Calculated properties

At the PBEsol level, Ti10Si6C in P-31m shows a formation enthalpy of -0.91 eV per atom. At the LDA level, tetragonal Sr<sub>2</sub>Pd<sub>3</sub>CdBi<sub>4</sub> in P-4m2 (remark: doubtful: it includes the strain energy of another functional's geometry) shows a formation enthalpy of -0.52 eV per atom. According to PBEsol, monoclinic ordered PbSn<sub>3</sub>Se<sub>3.5</sub>S<sub>0.5</sub> in Cm has a formation enthalpy of -0.46 eV per atom. According to TM, monoclinic BaBiAlS<sub>4</sub> in C2/m (remark: doubtful: it includes the strain energy of another functional's geometry) has a formation enthalpy of -1.16 eV per atom. At the MS-PBEl level, trigonal ordered Ba<sub>0.5</sub>Sr<sub>0.5</sub>HgP in P-3m1 shows a formation enthalpy of -0.59 eV per atom. At the RPA@PBEsol level, rhombohedral MgVF<sub>6</sub> in R-3 (remark: doubtful: it includes the strain energy of another functional's geometry) shows a formation enthalpy of -3.19 eV per atom. At the LDA level, orthorhombic Pd<sub>3</sub>Ag<sub>2</sub>Sb in Cmmm (remark: doubtful: it includes the strain energy of another functional's geometry) shows a formation enthalpy of -0.20 eV per atom. According to r²SCAN, hexagonal NaSnBi in P6<sub>3</sub>mc has a formation enthalpy of -0.23 eV per atom. According to PBEsol, GaAsAl4N2P4 in Cm has a formation enthalpy of -0.46 eV per atom. According to PBEsol, NiAgMn3 in Cm has a formation enthalpy of 0.36 eV per atom. At the MACE-MPA-0 (machine-learned potential) level, CsZn₄As₃ in No. 123 shows a formation enthalpy of -0.31 eV per atom. At the MACE-MPA-0 (machine-learned potential) level, orthorhombic ordered GaAs<sub>0.5</sub>Sb<sub>0.5</sub> in Aem2 shows a formation enthalpy of -0.23 eV per atom. According to r²SCAN, hexagonal Co<sub>2</sub>AgCu<sub>2</sub>In in P-6m2 has a formation enthalpy of 0.32 eV per atom. According to r²SCAN, tetragonal Zn<sub>5</sub>CrNi<sub>2</sub>O<sub>8</sub> in P4/mmm has a formation enthalpy of -1.44 eV per atom. At the PBEsol level, tetragonal ordered Ga<sub>2</sub>CS<sub>0.5</sub>Se<sub>0.5</sub> in I-4 shows a formation enthalpy of -0.09 eV per atom. At the LAK level, orthorhombic MgScPt<sub>4</sub>Ga<sub>2</sub> in Amm2 (remark: doubtful: it includes the strain energy of another functional's geometry) shows a formation enthalpy of -0.91 eV per atom. At the LDA level, tetragonal Zr<sub>2</sub>Co<sub>2</sub>Ag in P4/mbm shows a formation enthalpy of -0.32 eV per atom. According to r²SCAN, hexagonal SrAgAl in P-62m has a formation enthalpy of -0.25 eV per atom. According to MACE-MPA-0 (machine-learned potential), orthorhombic Cu<sub>2</sub>TlAlSe<sub>4</sub> in Ama2 has a formation enthalpy of -0.41 eV per atom. At the LAK level, RbKNaAuF6 in F-43m shows a formation enthalpy of -2.34 eV per atom. At the r²SCAN level, CdGa7 in Fm-3m shows a formation enthalpy of 0.14 eV per atom. According to PET-OMat-S (machine-learned potential), rhombohedral ordered Sc<sub>0.2</sub>In<sub>0.4</sub>Al<sub>0.4</sub>N in R3m (R3m configuration, 30% heteroatomic pairs) has a formation enthalpy of -0.79 eV per atom. At the LDA level, orthorhombic ordered BaSn<sub>1.5</sub>Ge<sub>0.5</sub> in Imm2 (remark: doubtful: it includes the strain energy of another functional's geometry) shows a formation enthalpy of -0.60 eV per atom. At the PBEsol level, tetragonal Hf<sub>4</sub>Ru<sub>5</sub>Ga in P4/mmm shows a formation enthalpy of -0.70 eV per atom.